{"formula": "alpha-quartz silicon dioxide", "sg": "P3221", "case": "Y_Si, charge +1, spin 1, about C1 symmetry, nucleus: O with 2 Si at 1.61 Å, 5.17 Å from the atom with the most spin", "xc": "HSE", "remark": "a lower, rearranged state exists", "¹⁷O isotropic hyperfine coupling constant [MHz]": -1.91, "¹⁷O axial hyperfine parameter b with A∥ = a + 2b [MHz]": -8.33, "e²qQ/h for ¹⁷O [MHz]": -4.86, "EFG asymmetry parameter η": 0.68, "Voronoi atomic spin population ρ [electrons]": 0.088, "spin-up minus spin-down s occupation in the atom's PAW sphere [electrons]": 0.001}
{"formula": "B2 ruthenium aluminide", "xc": "rev-vdW-DF2", "shortest Al-Al interatomic distance [Å]": 2.993, "minimum Al-Ru distance [Å]": 2.592, "shortest Ru-Ru interatomic distance [Å]": 2.993}
{"formula": "the gas-phase dissociative ionization e⁻ + ZnCl(OAc) → Zn(OAc) + Cl⁺ + 2 e⁻", "xc": "ωB97M-V//ωB97X-D3(BJ)", "remark": "not checked against measurements", "thermochemical threshold Eth(0 K) [eV]": 17.45}
{"formula": "Si DB with three C nearest neighbours near the interface of SiO2/4H-SiC, polar faces", "case": "0.8 Å into the 4H-SiC from interface 1, the Si face, (0001), of 4H-SiC against SiO2, total charge 0, reaction: Si-H + NH3 → Si-NH2 + H2", "xc": "RPBE", "remark": "one path at one site in one model; the bonds that change differ from those named; a higher saddle may be missing; not checked against measurements", "Ea (forward) [eV]": 1.88, "reverse barrier [eV]": 1.83}
{"formula": "Co/Si-terminated CoSi(100) with adsorbed CH3NCHCH", "xc": "rev-vdW-DF2", "remark": "this method missed its lab check", "formation energy relative to CH4(g), NH3(g) and H2(g) [eV]": 2.77}
{"formula": "amorphous InGaZnO4 (cooled at 270 K/ps)", "case": "Ga atom (bonded to 4 O; 2.74 Å from the defect) at an O vacancy holding one H (charge +1; as H on metal; the missing O was bonded to 2 In and 2 Zn; nearest metals Zn at 1.8 Å, Zn at 1.8 Å, In at 2.6 Å, In at 2.7 Å and Ga at 2.8 Å)", "xc": "r²SCAN", "remark": "such values missed their lab check; a learned potential made the glass", "NQCC C_Q for Ga-71 [MHz]": -11.9, "EFG asymmetry parameter η": 0.52}
{"formula": "oxygen vacancy near the a-Al2O3/a-InGaZn4O7 interface", "case": "3.7 Å from interface 1 in a-InGaZn4O7, coordinated by 1 In and 3 Zn", "xc": "HISS", "remark": "one site in one model; a metastable level in HSE06; the glass itself may hold the carrier; not converged with the cell's size; a lower structure may be missing; the same calculation in HSE06 missed its lab check", "Fermi level above the amorphous InGaZn4O7 VBM at which charge states +2 and +1 have equal formation energy [eV]": 3.19}
{"formula": "O3 adsorbed on Rh(211)", "xc": "RPBE//rev-vdW-DF2", "remark": "the same calculation in rev-vdW-DF2 missed its lab check on binding energies; some starts fell apart, so it may be short-lived", "free energy of adsorption with harmonic vibrational contributions at 200 °C and 10 Pa [eV]": -1.23, "free energy of adsorption with harmonic vibrational contributions at 300 °C and 10 Pa [eV]": -1.00, "free energy of adsorption with harmonic vibrational contributions at 400 °C and 10 Pa [eV]": -0.77}
{"formula": "vacuum-separated HfO2 (112) slab containing 8 cation planes and constructed from the tetragonal structure (space group P42/nmc)", "case": "Miller indices refer to a 3.6 × 3.6 × 5.2 Å cell, 1 O per 36 Å² cell on each surface replaced by 2 F each", "xc": "HSE06 on r2SCAN+rVV10 geometries", "remark": "not checked against measurements", "parent bulk phase energy with the monoclinic (P21/c) bulk set to zero [meV per cation]": 154.7}
{"formula": "PH3 adsorbed on hydroxylated wurtzite ZnO(10-10), with 3.0 terminal OH, 3.0 bridging OH and 3.0 H2O per nm²", "case": "coverage 0.75 per nm², intact", "xc": "rev-vdW-DF2//r2SCAN+rVV10", "remark": "not checked against measurements", "Ead (negative values indicate attraction to the surface) [eV]": -0.27}
{"formula": "amorphous SiBCN with 8% H (modelled as Si28B24N54C8H10)", "case": "reaction B-N + NH3 → B-NH2 + H-N of one molecule with one B-N bond, at one 1.58 Å bond picked as typical, with the attacked B bonded to 3 N, and the leaving N to 3 B and 1 Si at angles of 103°, 106° and 136° to the bond", "xc": "r2SCAN+rVV10", "remark": "the glass is a bond-switching model; this glass's gap and easiest reactions may be those of defects", "ΔZPE‡ relative to the separated gas molecule and glass host [eV]": 0.08}
{"formula": "the gas-phase dissociation PH2(OtBu) → PH2 + OtBu", "xc": "ωB97M-V//ωB97X-D3(BJ)", "remark": "not checked against measurements", "0 K bond dissociation energy [eV]": 3.39}
{"formula": "CH2CH(ads) → CH2C(ads) + H(ads) on the Mo(111) surface", "xc": "rev-vdW-DF2", "remark": "this method missed its lab check", "forward barrier Ea,fwd, referenced to the adsorbed reactant [eV]": 0.30}
{"formula": "Si2H6/Si(100) adsorption system, bare p(2×2) substrate with buckled dimers", "case": "molecular adsorption, coverage 0.85 nm⁻²", "xc": "r2SCAN+rVV10", "remark": "at best metastable, as a reacted form is lower in r2SCAN+rVV10", "shortest interfacial H-Si bond, adsorbate H to substrate Si [Å]": 1.79, "largest change in d(Si–H) from the free to the adsorbed molecule [Å]": 0.075, "maximum change in Si–Si bond length upon adsorption [Å]": 0.006}
{"formula": "gas-phase reaction Ti(iPr)4 → Ti(iPr)3 + iPr", "xc": "PBE0-D3(BJ)", "Ti-C bond distance to the departing ligand in the reactant complex [Å]": 2.083, "cumulative Wiberg-Mayer bond order of the leaving ligand to the remaining fragment": 0.81, "inverse compliance constant of the breaking bond [N/m]": 176, "QTAIM charge of the leaving ligand in the reactant [e]": -0.47, "electronic bond dissociation energy without fragment relaxation [kJ/mol]": 288}
{"formula": "gaseous RhI3", "case": "N2 bath gas at 100 Pa, reactant at 10 Pa", "xc": "unimolecular rate theory on ωB97M(2)//PBE0-D3(BJ)", "remark": "the same calculation in ωB97M-V missed its lab check on main-group rates; the fastest channel needs a change of spin, so may be far slower; a ground state's spin is unsure", "log10 of an upper bound on the summed rates of all one-step unimolecular decomposition channels in s⁻¹ at 100 °C": -13.9, "log10 of an upper bound on the summed rates of all one-step unimolecular decomposition channels in s⁻¹ at 200 °C": -8.6, "log10 of an upper bound on the summed rates of all one-step unimolecular decomposition channels in s⁻¹ at 300 °C": -5.2, "log10 of an upper bound on the summed rates of all one-step unimolecular decomposition channels in s⁻¹ at 400 °C": -2.9, "temperature at which the maximum estimate of the total one-step unimolecular dissociation rate reaches 0.01 s⁻¹ [°C]": 450}